crystal  space group  theory  bulk elastic modulus [GPa]
CrZrHfN3  I4mm  DFT-PBE  226